{"formula": "the gas-phase abstraction V(N(CH3)2)4 + OH → V(CH3NCH2)(N(CH3)2)3 + H2O", "xc": "ωB97X-D3(BJ)", "remark": "a ground state's spin is unsure", "reaction entropy at 298 K and 1 bar [J/(mol K)]": 34.3, "zero-point contribution to the reaction enthalpy [kJ/mol]": -1.0}
{"formula": "wurtzite AlN", "sg": "P63mc", "case": "B on Al's site next to a vacancy of Al, charge -2, C1 symmetry", "xc": "HSE06 at r2SCAN's lattice", "bond length B-N (the shortest at the defect) [Å]": 1.591}
{"formula": "SiC", "sg": "F-43m, No. 216", "case": "substitutional Fe on the Si site at the Si-core 90° Shockley partial, Burgers vector 1/6⟨112⟩, line along ⟨110⟩, glide plane (111), core structure: glide set, with the double-period reconstruction, one defect per 12.3 Å of line", "xc": "HSE06 on r2SCAN geometries", "remark": "the same calculation in r2SCAN missed its lab check in Si", "binding energy to the dislocation (positive if they attract, Fermi level at mid-gap, charge 0 at the core and -1 in the bulk) [eV]": 1.89, "binding energy to the dislocation (positive if they attract, charge +2) [eV]": 3.13, "binding energy to the dislocation (positive if they attract, charge +1) [eV]": 2.36, "binding energy to the dislocation (positive if they attract, charge 0) [eV]": 2.03, "binding energy to the dislocation (positive if they attract, charge -1) [eV]": 0.99}
{"formula": "shorted capacitor of tetragonal (P42/nmc) HfO2 (100) between O-ended IrO2(100) electrodes", "case": "8 cation planes thick, clamped to the polar phase's lattice, pseudocubic indices, fourfold axis in the plane along the polar phase's long axis, rutile IrO2 strained to fit the film, abrupt single-domain model, at the narrower of its two interfaces", "xc": "r2SCAN+rVV10", "remark": "not checked against measurements; the electrode is strained by up to 5.1%; the film didn't stay uniform, so its phase and any polarization are only the starting ones; an electrode reconstructed; the film reconstructed here", "areal density of contacts from the film's O to the electrode's Ir [per nm²]": 8.9, "shortest length of contacts from the film's O to the electrode's Ir [Å]": 1.95, "mean length of contacts from the film's O to the electrode's Ir [Å]": 2.01, "areal density of contacts from the film's Hf to the electrode's O [per nm²]": 10.2, "shortest length of contacts from the film's Hf to the electrode's O [Å]": 2.02, "mean length of contacts from the film's Hf to the electrode's O [Å]": 2.15}
{"formula": "C-type Y2O3", "case": "Sb-on-Y substitution, Y sublattice position coordinated by 6 O atoms, mean separation 2.28 Å, total spin magnetization 0 μB (charge state 0), 1 μB (charge state -1), metastable state of the -1 defect", "xc": "DFT (r2SCAN)", "remark": "one charge is never the lowest (negative U); the host also self-traps holes; such barriers missed their lab check, and real ones can be far lower", "classical capture barrier from the configuration-coordinate curves (hole capture at charge -1) [eV]": 1.73}
{"formula": "the gas-phase dissociative electron attachment e⁻ + triaz → CH3CHNNNCH(CH3)2 + CH3⁻", "case": "parent molecule: the neutral radical of the 1,3-diisopropyltriazenido ligand", "xc": "CCSD(T)//ωB97X-D3(BJ)", "remark": "not checked against measurements", "thermochemical threshold energy at 0 K [eV]": 1.04}
{"formula": "reactant complex of the gas-phase silylation Ni(tmeda)Cl2 + SiH2Cl2 → Ni(SiHCl2)(tmeda)Cl + HCl", "case": "triplet; tmeda: tetramethylethylenediamine", "xc": "ωB97X-D3(BJ)", "Ni-Cl distance (bond that the reaction breaks) [Å]": 2.26, "Ni-Cl Mayer bond order (bond that the reaction breaks)": 0.71, "H-Si distance (bond that the reaction breaks) [Å]": 1.47, "H-Si Mayer bond order (bond that the reaction breaks)": 0.94, "Ni-Si distance (bond that the reaction forms) [Å]": 3.98, "Ni-Si Mayer bond order (bond that the reaction forms)": 0.00}
{"formula": "the gas-phase protolysis Ti(N(CH3)2)4 + CH3CH(CH3)OH → Ti(CH3CH(CH3)O)(N(CH3)2)3 + HN(CH3)2", "xc": "PBE0-D3(BJ)//ωB97X-D3(BJ)", "remark": "the same calculation in ωB97M-V missed its lab check on activation energies", "activation enthalpy at 298 K (from separated reactants, singlet path) [kJ/mol]": -14.4}
{"formula": "α-In2Se3-type In2S2Se QL, atomic order S-In-S-In-Se (bottom first)", "case": "polarization-flipped form with the fourfold metal on top, at the lattice of the polar form with the fourfold metal at the bottom", "xc": "HSE06 on r2SCAN+rVV10 geometries", "remark": "not checked against measurements", "energy relative to the polar form [meV per 5-atom cell]": 0.50, "electrostatic potential step (vacuum above minus below) [V]": 1.783}
{"formula": "amorphous indium-gallium oxide (2:1 In:Ga)", "case": "In atom (with a share of the trapped electrons; neighbours O at 2.16, 2.17, 2.20 and 2.64 Å; nearest metal In at 2.83 Å; 4.54 Å from the defect) at interstitial H (charge -1; as a hydroxyl; nearest metals Ga at 2.5 Å, In at 2.6 Å, In at 2.7 Å, Ga at 2.8 Å and In at 3.5 Å)", "xc": "HSE06 on r2SCAN geometries", "remark": "such values missed their lab check, which had only other elements; a learned potential made the glass; it may ionize in a larger cell; metals trap two of the electrons, and in HSE06 such forms are almost never as stable as charge +1", "quadrupole coupling C_Q of ¹¹⁵In [MHz]": -401, "field-gradient asymmetry η": 0.18}
{"formula": "diffusion of the pair of substitutional Cl and a vacancy on Si sites along the (211) twin boundary in C11b WSi2", "xc": "RPBE", "remark": "not checked against measurements", "migration barrier (along [1-20]) [eV]": 2.09, "migration barrier (along [21-5]) [eV]": 2.09, "migration barrier in the easiest direction minus the bulk's [eV]": 0.73}
{"formula": "gas-phase reaction Mo(PF3)5 → Mo(PF3)4 + PF3", "xc": "a collision-limit estimate on ωB97M-V//PBE0-D3(BJ)", "remark": "not checked against measurements", "log10 of an upper bound on the high-pressure rate constant in s⁻¹ (200 °C)": 1.4, "log10 of an upper bound on the high-pressure rate constant in s⁻¹ (300 °C)": 4.4, "log10 of an upper bound on the high-pressure rate constant in s⁻¹ (400 °C)": 6.6}
{"formula": "GaN", "case": "P–Ge defect pair (P_N–Ge_Ga), charge +1, Cs symmetry, local vibrational mode: the highest of 3, mainly a stretch of Ge-P, in a phonon gap", "xc": "PBEsol at r2SCAN's lattice", "remark": "its lab check passed, but had no case like this", "harmonic wavenumber [cm-1]": 486}
{"formula": "amorphous indium-gallium oxide (1:2 In:Ga)", "case": "Ga atom (bonded to 4 O; 2.40 Å from the defect) at interstitial H (charge -1; as a hydroxyl; nearest metals Ga at 2.4 Å, Ga at 2.4 Å, Ga at 2.5 Å, Ga at 2.7 Å and In at 2.9 Å)", "xc": "DFT (r2SCAN)", "remark": "such values missed their lab check; a learned potential made the glass; metals trap two of the electrons, and in HSE06 such forms are almost never as stable as charge +1; includes a lasting rearrangement of the glass; the sign means little, as η is near 1", "quadrupole coupling C_Q of ⁷¹Ga [MHz]": -13.3, "field-gradient asymmetry η": 0.91}
{"formula": "amorphous In-Zn oxide (In:Zn = 1:2)", "case": "O atom (bonded to 1 In and 3 Zn; 3.88 Å from the defect) at two interstitial H from a split H2 (charge 0; as one H on metal and a hydroxyl; the metals nearest to either H are Zn at 1.6 Å, Zn at 2.4 Å, Zn at 2.4 Å, Zn at 2.5 Å and In at 2.6 Å)", "xc": "LAK on r2SCAN geometries", "remark": "such values missed their lab check; a learned potential made the glass", "quadrupole coupling C_Q of ¹⁷O [MHz]": -2.86}
{"formula": "α-cristobalite SiO2(101) with a single-silanol density of 4.9 nm⁻²", "case": "reaction Si-O-H* + SiH3(NiPr2) → Si-O-SiH3* + HNiPr2 (next cycle's ligand exchange; following O-H* + SiCl4 → O-SiCl3* + HCl and then O-SiCl3* + H2O → O-SiCl2(OH)* + HCl and then O-SiCl2(OH)* + H2O → O-SiCl(OH)2* + HCl and then O-SiCl(OH)2* + H2O → O-Si(OH)3* + HCl; the grafted Si is bonded to one O of the surface), 1.63 nm² surface cell", "xc": "r2SCAN+rVV10", "remark": "this method missed its lab check on barriers; a higher saddle may lie on the way; a lower path may exist; the by-product is still bonded; the saddle covers only part of the step", "reverse barrier (from the adsorbed products) [eV]": 0.19}
{"formula": "H-terminated InN(0001) apart from the reaction site", "case": "reaction GeH4(g) + NH2* → NH(GeH3)* + H2(g) (exchange with a surface group; the two bonds swap partners) at a surface In atom, H on 3 of every 4 surface atoms, including a neighbouring In, 1.30 nm² slab cell", "xc": "r2SCAN+rVV10", "remark": "not checked against measurements; the surface rearranged as it relaxed", "adsorption energy before reaction (negative if bound) [eV]": -0.53, "reaction energy (from the separated reactants to the separated products) [eV]": 0.31, "reaction energy (from the separated reactants to the adsorbed products, before desorption) [eV]": 0.31, "desorption energy of the gaseous product [eV]": 0.00}
{"formula": "Ge4SeS3", "sg": "P-1", "case": "C on Ge's site, an ordered alloy, on the 2i site with 2 S + 1 Se neighbours at a mean 2.47 Å", "xc": "r2SCAN+rVV10", "local moment on the C atom (charge -1, in its PAW sphere) [μB]": 0.30}
{"formula": "reaction SiH3Cl* → SiH3* + Cl* on Si-terminated IrSi(011) (axes b < a < c) precovered with 7.6 Si per nm²", "case": "1.57 nm² surface supercell", "xc": "harmonic transition-state theory on RPBE//rev-vdW-DF2", "log10 of the reaction probability per collision from the gas (300 °C)": -11.4}
{"formula": "a-In–Ga–Zn–O with cation ratio In:Ga:Zn = 1:4:1", "case": "O atom (bonded to 3 Ga at 1.83 to 2.02 Å), defect-free, melt-quenched sample 8", "xc": "DFT (r2SCAN)", "remark": "such values missed their lab check; a learned potential made the glass", "quadrupole coupling C_Q of ¹⁷O [MHz]": 4.95, "field-gradient asymmetry η": 0.28}
{"formula": "TiN(111)/Hf0.5Zr0.5O2 (orthorhombic)/TiN(111) + 5.6 O/nm²", "case": "Hf atom (bonded to 6 O at 2.00 to 2.28 Å; 2.1 Å from the defect's centre; 2.8 Å into the orthorhombic Hf0.5Zr0.5O2 from the electrode's outer plane that the polarization points towards) at an O vacancy (3.9 Å into the orthorhombic Hf0.5Zr0.5O2 from the electrode's outer plane that the polarization points towards) in a stack", "xc": "r2SCAN ΔSCF", "remark": "atoms' shifts narrowly missed their lab check; one small model of the interface; the oxide has a head-to-head domain wall; a final state screened by an electron from the metal, up to 1 eV under the poorly screened one; the oxide's binding energies are probably too high", "difference of the Hf 4f binding energy from that of gaseous HfF4 (the solid's counted from the Fermi level, and the gas's from the vacuum level) [eV]": -8.79}
{"formula": "In2O3(111) (bixbyite, clean surface)", "case": "Cl atom (in Cl3Hf; bonded to Hf) of reacted HfCl4 (split into Cl3Hf (on In and O) and Cl (on In)), areal coverage of 0.56 per square nanometer", "xc": "HSE06 ΔSCF on r2SCAN+rVV10 geometries", "remark": "not checked against measurements; other products may be lower", "core-level Cl 2p3/2 binding-energy shift (relative to Cl bonded to Hf in gaseous HfCl4) [eV]": -2.52}
{"formula": "Ga vacancy near the pseudomorphic Al0.25Ga0.75N/GaN(0001) interface", "case": "4.2-Å depth in GaN relative to interface 2, (000-1) (N-polar) GaN face adjoining Al0.25Ga0.75N, bonded to 4 N atoms", "xc": "hybrid DFT (HSE06)", "remark": "one site in one model; the defect moves or rebonds away from this site; this method missed its lab check", "isotropic N-14 hyperfine coupling of the atom with the most spin (charge state +2) [MHz]": 66.9}
{"formula": "gas-phase dissociation Si(NMe2)2(OH)⁺ → Si(NMe2)(OH) + NMe2⁺ (rearranged)", "xc": "ωB97M-V//ωB97X-D3(BJ)", "remark": "not checked against measurements", "dissociation energy at 0 K [eV]": 2.18}